Computed values

Compound	Space group	Case	Method	Remark	Result
Li2TlAsBr6	R-3	-	PBEsol	-	formation energy -1.09 eV per atom
VCu$_{2}$	Cmcm	-	HSE06	-	density of states within about 0.4 eV of the Fermi level 0.430 states/eV per atom; highest zone-centre vibration of the computed cell 294.4 cm⁻¹
YHf2TaO8	I-4m2	-	r2SCAN	-	calculated smallest direct gap 3.675 eV
Ru2Ge3	P-4c2	at 12 GPa	PBEsol	-	lowest optical phonon at the zone centre (negative if imaginary) 10.27 cm⁻¹
RhIn$_{2}$	P4/mmm	-	r2SCAN+rVV10	doubtful: it includes the strain energy of another functional's geometry	formation energy -0.40 eV per atom
In$_{2}$BiSb	P$\bar{4}$m2	-	PBEsol	-	bulk modulus 39 GPa
Ca$_{2}$MgGa$_{3}$	R$\bar{3}$m	-	vdW-DF3-opt1	-	volume 21.2 Å³ per atom
Sn$_{2}$In$_{2}$Te$_{5}$	P$\bar{3}$m1	-	HSE06	-	calculated band gap 0.00 eV